DFT results

crystal	symmetry	case	theory	remark	result	measured
Ag2BeGeSe4	I-4	Ge on Be's site	HSE06	further charges may be stable	E(+2/0) - E_VBM 0.80 eV; E_CBM - E(+2/0) 0.90 eV	-
monoclinic SiSe2	P2_1/c	Mn_Si defect, crystallographic site 4e, x/a = 0.34, y/b = 0.15, z/c = 0.72	r2SCAN+rVV10 with HSE06 band edges	-	E(+1/0) - E_VBM 0.30 eV; E_CBM - E(+1/0) 2.79 eV	-
TlGeS2	Pnma	Cl on S's site, site 4c at 0.01 0.25 0.92	DD-RSH-CAM	-	E(+1/-1) - E_VBM 1.51 eV; E_CBM - E(+1/-1) 0.80 eV	-
skutterudite CoAs3	-	O_As defect	HSE06	further charges may be stable	E(0/-1) - E_VBM 0.06 eV; E_CBM - E(0/-1) 0.55 eV	-
laurionite-type Pb(OH)I	-	C_O defect	r2SCAN with HSE06 band edges	-	E(+4/+3) - E_VBM 0.19 eV	-
cubic copper oxide Cu2O	Pn-3m	F_O defect	r2SCAN with HSE06 band edges	-	E(+1/0) - E_VBM 0.26 eV; E_CBM - E(+1/0) 1.77 eV	-
orthorhombic molybdenum oxide MoO3	Pna2_1	Nb_Mo defect	r2SCAN with HSE06 band edges	-	E(+3/+2) - E_VBM 0.90 eV; E_CBM - E(+3/+2) 2.18 eV	-
orthorhombic magnesium hafnium oxide MgHf2O5	Cmcm	Nb_Hf defect	r2SCAN with HSE06 band edges	-	E(+1/0) - E_VBM 4.31 eV; E_CBM - E(+1/0) 2.14 eV; E(0/-1) - E_VBM 5.33 eV; E_CBM - E(0/-1) 1.12 eV; E(-1/-2) - E_VBM 6.22 eV; E_CBM - E(-1/-2) 0.23 eV	-
tetragonal rubidium niobium oxide RbNbO3	P4mm	W_Nb defect	r2SCAN with HSE06 band edges	further charges may be stable	E(+1/0) - E_VBM 3.05 eV	-
half-Heusler TbPtSb	-	H_i defect	DD-RSH-CAM	4f levels left out	E(+1/-1) - E_VBM 0.12 eV; E_CBM - E(+1/-1) 0.57 eV	-
trigonal Ge3TeSe2	P3m1	H_i defect	HSE06	-	E(+1/-1) - E_VBM 0.44 eV; E_CBM - E(+1/-1) 0.26 eV	-
rhombohedral thallium dysprosium selenide TlDySe2	R-3m	Tl_Se defect	HSE06	further charges may be stable; 4f levels left out	E(+3/+2) - E_VBM 0.30 eV; E_CBM - E(+3/+2) 1.40 eV; E(+2/+1) - E_VBM 0.37 eV; E_CBM - E(+2/+1) 1.33 eV; E(+1/0) - E_VBM 0.52 eV; E_CBM - E(+1/0) 1.18 eV	-
4H-SiC	-	As_Si defect, site at 0 0 0, multiplicity 2, Wyckoff letter a	r2SCAN with HSE06 band edges	further charges may be stable	E(+1/0) - E_VBM 3.09 eV	SiC (4H, P63mc): defect level below the conduction band = 127 meV (for As, donor, cubic site)
orthorhombic Ag2ZnSiS4	Pmn2_1	V_Zn defect	HSE06	-	E(0/-1) - E_VBM 0.64 eV; E_CBM - E(0/-1) 1.90 eV	-
orthorhombic copper gold indium sulfide CuAuIn2S4	Fmm2	Cr_Cu defect	HSE06	-	E(+1/0) - E_VBM 1.38 eV; E_CBM - E(+1/0) 0.37 eV	-
α-quartz SiO2	-	(Al_Si–Al_Si) defect complex	r²SCAN	the host may rearrange around Al_Si–Al_Si(+1)	E(+1/0) - E_VBM -0.17 eV	-
La3Au3Bi4	I-43d	interstitial Bi	HSE06	-	E(+3/+2) - E_VBM 0.25 eV; E_CBM - E(+3/+2) 0.52 eV; E(+2/+1) - E_VBM 0.38 eV; E_CBM - E(+2/+1) 0.39 eV	-
triclinic Ag10Si3S11	P-1	V_Si defect	HSE06	-	E(0/-2) - E_VBM 0.94 eV; E_CBM - E(0/-2) 1.07 eV; E(-2/-3) - E_VBM 1.24 eV; E_CBM - E(-2/-3) 0.77 eV	-
Ag2InGaSe4	I-4	Mn on Ga's site	r2SCAN+rVV10 with HSE06 band edges	further charges may be stable	E(0/-1) - E_VBM 0.57 eV; E_CBM - E(0/-1) 0.62 eV	-
monoclinic barium titanium sulfide Ba2TiS4	P2_1/m	H_i defect	DD-RSH-CAM	further charges may be stable	E(+1/-1) - E_VBM 2.54 eV; E_CBM - E(+1/-1) 1.47 eV	-
tetragonal Al2Sn(BO3)2F2	I4_1/amd	O_F defect	r2SCAN with HSE06 band edges	-	E(+1/0) - E_VBM 0.06 eV; E_CBM - E(+1/0) 5.28 eV; E(0/-1) - E_VBM 1.51 eV; E_CBM - E(0/-1) 3.82 eV	-
rhombohedral LaAlO3	-	(N_O–V_O) defect complex	PBE0	N_O–v_O(+6) may not be converged; N_O–v_O(+5) may not be converged	E(+6/+5) - E_VBM 0.86 eV	-
tetragonal magnesium beryllium tin arsenide MgBeSn2As4	I-4	V_Mg defect	HSE06	-	E(0/-2) - E_VBM 0.67 eV; E_CBM - E(0/-2) 0.60 eV	-
diopside-type CaMgGe2O6	-	Li_Mg defect	r2SCAN with HSE06 band edges	-	E(+3/+2) - E_VBM 0.42 eV	-
monoclinic Cu2In2TeS3	C2	H_i defect	HSE06	further charges may be stable	E(+1/-1) - E_VBM 0.95 eV; E_CBM - E(+1/-1) 0.09 eV	-
delafossite CuRhO2	-	Rh_i defect	HSE06	-	E(0/-1) - E_VBM 1.81 eV; E_CBM - E(0/-1) 0.44 eV	-
orthorhombic rubidium palladium selenide Rb2Pd3Se4	Fddd	H_i defect	DD-RSH-CAM	-	E(+1/0) - E_VBM 1.23 eV; E_CBM - E(+1/0) 0.83 eV	-
αII-VO(PO4)	-	N_O defect, 2c (0.25, 0.25, 0.75)	r2SCAN+rVV10 with HSE06 band edges	-	E(0/-1) - E_VBM 1.22 eV; E_CBM - E(0/-1) 1.88 eV	-
monoclinic gallium niobium oxide GaNbO4	C2/m	O_i defect	r2SCAN with HSE06 band edges	-	E(+2/+1) - E_VBM 0.81 eV	-
LiNbO3-type MgSnO3	-	V_Mg defect	HSE06	further charges may be stable	E(+4/+3) - E_VBM 0.13 eV; E_CBM - E(+4/+3) 4.01 eV; E(+3/+2) - E_VBM 0.54 eV; E_CBM - E(+3/+2) 3.61 eV; E(+2/0) - E_VBM 1.08 eV; E_CBM - E(+2/0) 3.07 eV	-
zinc-blende InAs	F-43m	Co_i defect	HSE06	further charges may be stable	E(+2/+1) - E_VBM 0.11 eV; E_CBM - E(+2/+1) 0.31 eV	-
glassy Hf18.18Si18.18O45.45N18.18	-	V_N defect, average over sites	HSE06	this method failed its lab check in oxides; a learned potential made the glass	E(+2/+1) - E_VBM 1.98 eV; E_CBM - E(+2/+1) 2.40 eV	-